compound; system; method; remark; result
excess fluorine atom in a-TaN; ensemble average over cells, no zero-point contribution; r2SCAN; "not checked against measurements; an unconverged hop may be higher; leaves out a cell with no converged saddle; for H in metallic glasses such barriers are mostly above the measured ones; a learned potential made the glass"; "energy barrier to permeation per permeating atom measured from gas-phase F2 -1.04 eV; activation energy for diffusion 2.90 eV"
excess fluorine atom in a-Ti37Al27C36; ensemble average over cells, no zero-point contribution; r2SCAN; "not checked against measurements; a cell of the glass isn't fully settled; for H in metallic glasses such barriers are mostly above the measured ones; a learned potential made the glass"; energy barrier to permeation per permeating atom measured from gas-phase F2 -2.49 eV
excess oxygen atom in a-Ta75Si25; single supercell, highest TS on the easiest percolation path, d(Ta) = 1.95, 2.00, 2.07 Å, w/o ZPE; PBEsol on rescaled r2SCAN geometries; "not checked against measurements; for H in metallic glasses such barriers are mostly above the measured ones; a learned potential made the glass"; energy barrier to permeation per permeating atom measured from gas-phase O2 (S = 1) -2.08 eV
excess boron atom in a-MoN; ensemble average over cells, no zero-point contribution; PBEsol on rescaled r2SCAN geometries; "not checked against measurements; the chain of hops may not join up in DFT; for H in metallic glasses such barriers are mostly above the measured ones; a learned potential made the glass"; "activation energy of permeation (per atom, from α-rhombohedral B) 1.85 eV; activation energy for diffusion 2.67 eV"
excess carbon atom in a-TiSi; in one cell, at the highest saddle of the easiest endless path, with nearby atoms Si 1.89, Ti 1.99, Ti 2.00, Ti 2.08 Å away, without zero-point energy; PBEsol on rescaled r2SCAN geometries; "not checked against measurements; for H in metallic glasses such barriers are mostly above the measured ones; a learned potential made the glass"; "activation energy of permeation (per atom, from diamond) 1.60 eV; activation energy for diffusion 2.15 eV"
excess oxygen atom in a-Ta36Si14N50; ensemble average over cells, no zero-point contribution; r2SCAN; "not checked against measurements; one hop may have a higher saddle; the chain of hops may not join up in DFT; a cell of the glass isn't fully settled; leaves out a cell with no converged saddle; for H in metallic glasses such barriers are mostly above the measured ones; a learned potential made the glass"; energy barrier to permeation per permeating atom measured from gas-phase O2 (S = 1) -1.63 eV
excess oxygen atom in a-Ir45Ta55; in one cell, at the highest saddle of the easiest endless path, with nearby atoms Ta 1.96, Ta 2.00, Ta 2.01, Ir 2.19 Å away, without zero-point energy; RPBE on rescaled r2SCAN geometries; "not checked against measurements; for H in metallic glasses such barriers are mostly above the measured ones; a learned potential made the glass"; "energy barrier to permeation per permeating atom measured from gas-phase O2 (S = 1) -1.04 eV; activation energy for diffusion 2.23 eV"
excess hydrogen atom in a-Ta36Si14N50; in one cell, at the highest saddle of the easiest endless path, with nearby atoms N 1.24, N 1.44, Ta 2.02 Å away, without zero-point energy; r2SCAN; "not checked against measurements; for H in metallic glasses such barriers are mostly above the measured ones; a learned potential made the glass"; "energy barrier to permeation per permeating atom measured from gas-phase H2 1.03 eV; activation energy for diffusion 1.62 eV"